Simulation summary

Sr2GaSbP [P21/m] by r2SCAN+rVV10 → absorption of a small sphere in water (400 to 700 nm) 11 μm²/μm³, absorption of a small sphere in water (700 to 1350 nm) 4.9 μm²/μm³
MnCdCsCl5 [C2/c] by r2SCAN+U+rVV10 → field gradient Vzz (Mn) -1.57 ×10²¹ V/m², field gradient's asymmetry (Mn) 0.85, quadrupole coupling size (Mn) 12.5 MHz, highest NQR line (Mn) 3.39 MHz
ZnAuIr [P4/nmm] by DFT (r2SCAN) → states at the Fermi level per eV per atom of its element (Ir 5d) 1.38, states at the Fermi level per eV per atom of its element (Au 5d) 0.055, states at the Fermi level per eV per atom of its element (Zn 3d) 0.016
InNiMg [Pnma] by DFT (r2SCAN) → interband ε2 (3 eV) 11, interband ε2 (5 eV) 4.7
AgMg3Y4 [P4/mmm] by DFT (r2SCAN) → absorption of a small sphere in water (400 to 700 nm) 22 μm²/μm³, absorption of a small sphere in water (700 to 1350 nm) 7.5 μm²/μm³
CrY2O5 [Pnma] by r2SCAN+U → elastic constant (C11) 197 GPa, elastic constant (C12) 87.4 GPa, elastic constant (C13) 105 GPa, elastic constant (C22) 290 GPa, elastic constant (C23) 109 GPa, elastic constant (C33) 223 GPa
C15H11CrNO3 [P-1] by r2SCAN+rVV10 → quadrupole coupling size (Cr) 14.1 MHz, highest NQR line (Cr) 7.04 MHz
NiSbBO5 [C2/c] by hybrid DFT (HSE06) → calculated band gap 4.6 eV
In12La3Ca [P4/mmm] by DFT (r2SCAN) → nearest neighbours (Ca–In) 3.30 Å, nearest neighbours (In–In) 3.30 Å, nearest neighbours (La–In) 3.36 Å
Hg2AsCl [Pmma] by r2SCAN+rVV10 → quadrupole coupling size (Cl) 15.7 MHz, highest NQR line (Cl) 7.91 MHz
Al3ZnPd [Cmce] by DFT (r2SCAN) → interband ε2 (0.5 eV) 123, interband ε2 (0.75 eV) 65, interband ε2 (1 eV) 39, interband ε2 (1.25 eV) 29, interband ε2 (1.5 eV) 40, interband ε2 (2 eV) 42
Mg6LaSr [Amm2] by DFT (r2SCAN) → electrons per atom (filled shells, La 5d) 3.3, band centre from the Fermi level (filled shells, La 5d) -1.08 eV, electrons per atom (filled shells, La 4f) 0.1, band centre from the Fermi level (filled shells, La 4f) -0.63 eV
CuRh5Mg6 [Immm] by DFT (r2SCAN) → bulk modulus 119 GPa
Ca2TeI2 [P-3m1] by r2SCAN+rVV10 shifted to the HSE06 gap → refractive index at long wavelengths 2.10, electronic permittivity 4.42, refractive index at 589 nm 2.19, birefringence at long wavelengths 0.023, birefringence at 589 nm 0.032, Abbe number 16
Tl3SbS4 [P-1] by r2SCAN+rVV10 → energy above hull 0.0 meV/atom, cohesive energy 3.16 eV/atom, density 6.51 g/cm³, formation energy with spin-orbit coupling -0.329 eV/atom; vs observed: Tl3SbS4 (P1): density 6.45 g/cm³ (X-ray density, X-ray diffraction)
CuRh5Fe2 [I4/mmm] by DFT (r2SCAN) → electrons per atom (filled shells, Fe 3d) 6.4, band centre from the Fermi level (filled shells, Fe 3d) -3.55 eV, electrons per atom (filled shells, Rh 4d) 8.3, band centre from the Fermi level (filled shells, Rh 4d) -2.73 eV, electrons per atom (filled shells, Cu 3d) 9.7, band centre from the Fermi level (filled shells, Cu 3d) -3.00 eV
CrIn2ZnO6 [P1] by r2SCAN+U → elastic constant (C24) -26.2 GPa, elastic constant (C25) -13.0 GPa, elastic constant (C26) 1.6 GPa, elastic constant (C34) -11.8 GPa, elastic constant (C35) -10.8 GPa, elastic constant (C36) -2.2 GPa
Ra2PuO10P2 [C2/m] by r2SCAN+U → magnetisation 0.094 T
Zn5Au3Sr2 [P-4m2] by DFT (r2SCAN) → states at Fermi level with spin-orbit coupling 0.41 per eV per atom
CoZnGeO4 [Cmcm] by r2SCAN+U → mean spins with what they induce (Co) 3 μB
InScMnTe3 [Cmcm] by r2SCAN+rVV10 → shear modulus 13.7 GPa, Young's modulus 35.6 GPa, Poisson ratio 0.30, density 5.69 g/cm³, hydrostatic bulk modulus 28.3 GPa, universal anisotropy index 4.2
trivanadium heptoxide [I4/mmm] by r2SCAN+U (remark: metallic, and in good metals electrons carry most of the heat) → bulk over shear modulus 2.53, longitudinal sound speed 8.31 km/s, transverse sound speed 4.23 km/s, mean sound speed 4.74 km/s, Debye temperature 623 K, minimum lattice thermal conductivity 1.8 W/(m K)
ZnNiAs2O7 [P21/c] by r2SCAN+U → shear modulus 44.4 GPa, Young's modulus 118 GPa, Poisson ratio 0.33, density 4.82 g/cm³, hydrostatic bulk modulus 109 GPa, universal anisotropy index 0.50
Mn3MgCuO8 [Cm] by r2SCAN+U → energy above hull 68 meV/atom, density 4.51 g/cm³